Simulation summary

[r2SCAN+U] orthorhombic NaLiFeCl4 (Imma): me* (DOS) = 25 m0, effective density of states for electrons at T = 300 K = 3.1e+21 cm⁻³, splitting between the lowest CB and the next like-spin CB = 0.00 eV, mh* = 32 m0, valence-band density-of-states effective mass = 14 m0, Nv at 300 K = 1.4e+21 cm⁻³
[r2SCAN+rVV10] monoclinic CsSnICl2 (P21/m): me* (DOS) = 1.9 m0, effective density of states for electrons at T = 300 K = 6.4e+19 cm⁻³, E_CB2 − E_CB1 = 0.06 eV, mh* = 0.69 m0, valence-band density-of-states effective mass = 2.6 m0, Nv at 300 K = 1.1e+20 cm⁻³